crystal  system  theory  remark  result
the reaction Ir(C2H4)* → Ir* + C2H4* on Ir(111) precovered with 5.8 N per nm²  1.03 nm² cell  r2SCAN+rVV10//rev-vdW-DF2  this method puts whole depositions too far uphill  reaction energy with each species adsorbed separately 0.55 eV
loss of one H atom from adsorbed CH₃CH to the surface, forming CH₂CH* and H*, on Al-terminated Ni₂Al₃(10-11)  -  RPBE//rev-vdW-DF2  not checked against measurements  reaction energy with each species adsorbed separately 0.44 eV
amorphous Si₃N₄ substrate covered with NH₂ at 4.3 per nm² and NH at 4.3 per nm²  etch step (*N)2(*NH)Si(NH2) + HCl(g) → (*N)(*NH)SiCl(NH2) + *NH (HCl breaking the Si-N back bond (to *N)), scission of the 1.85 Å bond at the Si with starting Si-N bonds of 1.71, 1.71, 1.81 and 1.85 Å, in-plane cell area 1.16 nm²  r2SCAN+rVV10  not checked against measurements; its edge-sharing tetrahedra may be unusually reactive; one patch of a glass that a learned potential made; one site of one small amorphous model; the surface is metastable, as it has a lower form  reaction energy from separated reactants to product -1.81 eV
reaction SiCH3* → CH3* + Si* on Si-terminated TaSi2(10-12) precovered with 11.8 Si per nm²  cell cross-section 1.53 nm^2  r2SCAN+rVV10//rev-vdW-DF2  not checked against measurements; the surface itself rearranges  reaction energy with each species adsorbed separately -0.39 eV
a-Si₂N₂O (1.7 NH₂ nm⁻², 3.4 OH nm⁻², 3.4 NH nm⁻²)  etch step (*O)SiF3 + HCl(g) → *OH + SiClF3(g) (HCl breaking the last Si-O back bond; once the site has reacted with 2 HF; the site also has a dative bond to *NH2), reactive Si, pre-reaction bond lengths F 1.64, F 1.64, F 1.67, N 1.75, O 1.77 Å, 1.77 Å bond broken, 1.18 nm² supercell  r2SCAN+rVV10  not checked against measurements; its edge-sharing tetrahedra may be unusually reactive; one patch of a glass that a learned potential made; one site of one small amorphous model; the reference surface relaxed to a lower form; the surface is metastable, as it has a lower form  reaction energy from separated reactants to separated products 0.26 eV
dissociation of adsorbed Hf(N(CH₃)₂)2(NH₃) into adsorbed Hf(N(CH₃)₂)2 and adsorbed NH₃ on Hf/N-terminated HfN(100)  -  optB88-vdW//rev-vdW-DF2  this method puts whole depositions too far uphill  reaction energy with each species adsorbed separately -0.05 eV
reaction CN* → C* + N* on Si-terminated HfSi(210) (axes b < c < a)  -  r2SCAN+rVV10//rev-vdW-DF2  not checked against measurements; the surface itself rearranges  reaction energy with each species adsorbed separately -0.22 eV
dissociation of adsorbed CH₃OH into adsorbed CH₃ and OH on Rh(211) with 1.7 ethylcyclopentadienyl (EtCp) per nm² already adsorbed  cell cross-section 1.78 nm^2  RPBE//rev-vdW-DF2  not checked against measurements  reaction energy with each species adsorbed separately -0.89 eV